Computed values

BEEF-vdW predicts that SrPd4O8 (R-3m) (under biaxial strain of +1.5% in the (0001) plane) has an average volume per atom of 15.9 Å³/atom.